Simulation summary

CdCu2O3 [I-4m2] / PBEsol (remark: doubtful: it includes the strain energy of another functional's geometry) / formation energy: -0.55 eV per atom
ReSSe [P6_3mc] / optB88-vdW / frequency of the lowest Γ-point optical mode (negative values denote imaginary frequencies): 28.83 1/cm
La2GaAlO6 [P4/mmm] / PBE (remark: doubtful) / harmonic mean of the directional hole effective masses: 0.872 m_e
ScSi2TaO8 [I-4], in the LuSi2TaO8 lattice / PBE / average nearest-neighbor distance ⟨d_NN⟩: 1.750 Å / average distance from the Sc site to its 8 nearest neighbors: 2.254 Å